PET-OMat-S (machine-learned potential) run on orthorhombic Ca-Pt-Ga compound Ca2Pt2Ga in Immm finished: wavenumber of the lowest-lying optical phonon at the Brillouin zone centre (negative if imaginary) = 88.18 cm-1
SevenNet-l3i5 (machine-learned potential) run on trigonal mercury zinc telluride HgZn5Te6 in P3m1 finished: wavenumber of the lowest-lying optical phonon at the Brillouin zone centre (negative if imaginary) = 19.47 cm-1
MEAM (force field) run on orthorhombic Mn-Fe-Co compound MnFe14Co in Cmmm finished: wavenumber of the lowest-lying optical phonon at the Brillouin zone centre (negative if imaginary) = 78.99 cm-1
DFT (PBEsol) run on monoclinic rubidium lead telluride Rb2Pb3Te5 in C2/m finished: wavenumber of the lowest-lying optical phonon at the Brillouin zone centre (negative if imaginary) = 10.50 cm-1
DFT (r2SCAN) run on NiGe2 in Fm-3m finished: wavenumber of the lowest-lying optical phonon at the Brillouin zone centre (negative if imaginary) = 180.8 cm-1
MACE-MPA-0 (machine-learned potential) run on rhombohedral ruthenium cobalt nickel silicide RuCo2Ni2Si10 in R3m finished: wavenumber of the lowest-lying optical phonon at the Brillouin zone centre (negative if imaginary) = 55.52 cm-1
SevenNet-0 (machine-learned potential) run on orthorhombic lutetium indium gallium nitride LuIn2Ga2N5 in Immm finished: wavenumber of the lowest-lying optical phonon at the Brillouin zone centre (negative if imaginary) = -245.8 cm-1
rVV10 run on C36H30Te6 in P-1 finished: wavenumber of the lowest-lying optical phonon at the Brillouin zone centre (negative if imaginary) = 16.11 cm-1
DFT (PBEsol) run on cubic Cs2LiNF6 in Fm-3m, at p = 6 GPa finished: wavenumber of the lowest-lying optical phonon at the Brillouin zone centre (negative if imaginary) = -320.2 cm-1
PET-OMAD-S+D3(BJ) (machine-learned potential) run on monoclinic HfS2Br2 in C2/m finished: wavenumber of the lowest-lying optical phonon at the Brillouin zone centre (negative if imaginary) = 65.12 cm-1
DFT (PBEsol) run on trigonal Zr6CO2 in P-31m finished: wavenumber of the lowest-lying optical phonon at the Brillouin zone centre (negative if imaginary) = 108.7 cm-1
PET-OMAD-S (machine-learned potential) run on trigonal hafnium scandium phosphide Hf3ScP4 in P3m1 finished: wavenumber of the lowest-lying optical phonon at the Brillouin zone centre (negative if imaginary) = 81.49 cm-1
DFT (PBEsol) run on tetragonal hafnium manganese phosphide HfMn2P2 in I4/mmm finished: wavenumber of the lowest-lying optical phonon at the Brillouin zone centre (negative if imaginary) = 108.8 cm-1
MACE-MPA-0 (machine-learned potential) run on tetragonal Ru-Ni-Al compound RuNi3Al4 in P4/mmm finished: wavenumber of the lowest-lying optical phonon at the Brillouin zone centre (negative if imaginary) = 129.1 cm-1
MACE-MPA-0 (machine-learned potential) run on tetragonal Ag5CuO2Te in P4/mmm finished: wavenumber of the lowest-lying optical phonon at the Brillouin zone centre (negative if imaginary) = 14.95 cm-1
DFT (LDA) run on tetragonal PtCoGeSi in P4mm finished: wavenumber of the lowest-lying optical phonon at the Brillouin zone centre (negative if imaginary) = 130.9 cm-1